As2Ga3N (C2221, #20), neutral vacant arsenic site (site 2 of 2), 24-atom cell | DFT-LDA | theoretical electronic gap between occupied and empty levels: 0.000 eV
Al5As6In (P-4m2, #115), carbon at the arsenic position (site 2 of 3), 1 in 12 | DFT (PBEsol) | theoretical electronic gap between occupied and empty levels: 0.000 eV
K3NO3 (I4cm, #108) | M08-HX | theoretical electronic gap between occupied and empty levels: 4.426 eV
Al3As4B3Sb2 (P3m1, #156), zinc at the aluminum position (site 3 of 3), 16.7% Zn | DFT (r2SCAN) | theoretical electronic gap between occupied and empty levels: 0.000 eV
AlCuSe4Sn (Imma, #74) | DFT (PBEsol) | theoretical electronic gap between occupied and empty levels: 0.104 eV
Cr3GaHfSe8 (R3m, #160), neutral interstitial fluorine atom, 26-atom cell | TPSSh (remark: doubtful: the moment doesn't fit the electron count, so bands are partly filled on this k-mesh) | theoretical electronic gap between occupied and empty levels: 0.000 eV | net spin magnetic moment per cell: 18.5 Bohr magnetons | maximum local spin moment: 3.375 Bohr magnetons
β-Al9Mn3Si, cadmium at the aluminum position (13-fold site), 1 in 18 | hybrid DFT (HSE06) (remark: doubtful: the moment doesn't fit the electron count, so bands are partly filled on this k-mesh) | theoretical electronic gap between occupied and empty levels: 0.000 eV | net spin magnetic moment per cell: 12.51 Bohr magnetons | maximum local spin moment: 2.932 Bohr magnetons
Bi2MgO4 (C2/m, #12), arsenic at the oxygen position (next to 1 Bi and 2 Mg), 1 in 16 | DFT (PBEsol) | theoretical electronic gap between occupied and empty levels: 0.081 eV
Nowotny–Juza lithium zinc arsenide, neutral vacant arsenic site, 48-atom cell | hybrid DFT (HSE06) | theoretical electronic gap between occupied and empty levels: 0.000 eV | maximum local spin moment: 0.049 Bohr magnetons
Ca3Mn2O7 (Cmc21), Cr substituting for Mn, 1 in 8 | hybrid DFT (HSE06) (remark: not the ground state) | theoretical electronic gap between occupied and empty levels: 1.746 eV | net spin magnetic moment per cell: 23 Bohr magnetons | maximum local spin moment: 2.694 Bohr magnetons
Ca2AlGeP (P-1), Si substituting for Al, 1 in 6 | DFT (r2SCAN) | theoretical electronic gap between occupied and empty levels: 0.000 eV
Pb3Se3SnTe (Amm2, #38), neutral vacant selenium site (next to 4 Pb and 2 Sn), 32-atom cell | DFT (r2SCAN) | theoretical electronic gap between occupied and empty levels: 0.000 eV
Nb6CS7 (Pm), far pair | MS0 | theoretical electronic gap between occupied and empty levels: 0.000 eV
hexagonal GST-147, selenium at the germanium position, 1 in 4 | hybrid DFT (HSE06) (remark: doubtful: the moment doesn't fit the electron count, so bands are partly filled on this k-mesh) | theoretical electronic gap between occupied and empty levels: 0.000 eV | net spin magnetic moment per cell: 1 Bohr magnetons | maximum local spin moment: 0.293 Bohr magnetons
niobium diarsenide (C2/m, #12), iron at the arsenic position (8-fold site), 1 in 24 | hybrid DFT (HSE06) | theoretical electronic gap between occupied and empty levels: 0.000 eV | net spin magnetic moment per cell: 1 Bohr magnetons | maximum local spin moment: 3.131 Bohr magnetons
ordered In0.5Ga0.5P0.5Sb0.5 (I212121, #24), neutral phosphorus antisite on the gallium site, 32-atom cell | hybrid DFT (HSE06) | theoretical electronic gap between occupied and empty levels: 0.000 eV